Simulation summary

[RPBE] HfO2 in P21/c, monoclinic, baddeleyite, a < b < c, β = 100°, uniaxial tensile stress along [10-1] (remark: past the peak, where the crystal may have given way): true tensile stress at 5.9% strain = 8.58 GPa
[scalar-relativistic CCSD(T)] neon–osmium neutral-atom pair in isolation, lowest electronic state found, relative to the separated-atom limit (remark: not checked against measurements): interatomic potential at 0.25 Å = 7266.6 eV, interatomic potential at 0.3 Å = 4651.3 eV, interatomic potential at 0.6 Å = 604.2 eV, interatomic potential at 0.7 Å = 342.3 eV, interatomic potential at 0.8 Å = 204.9 eV
[BEEF-vdW on rescaled rev-vdW-DF2 geometries] atomic fluorine occupying a subsurface interstice of nickel/silicon-terminated NiSi(111), axes b < a < c, the most weakly bound atom of an adsorbed layer of 5.2 F atoms/nm² (4 per cell), with the others left on the surface, most stable site 2.15 to 4.3 Å deep (remark: the same calculation in rev-vdW-DF2 missed its lab check on pure metals): energy referenced to fluorine adsorbed on the surface = 3.60 eV
[PBE0-D3(BJ)/SMD//B3LYP-D4] the aqueous cleavage of the Si-H bond of Si(OH)3-H by OH⁻, 3 further explicit waters, etchant at 1 mol/L, associative path (remark: this method missed its lab check): Gibbs free energy change from the separated reactants to the product complex at 25 °C = -89.0 kJ mol⁻¹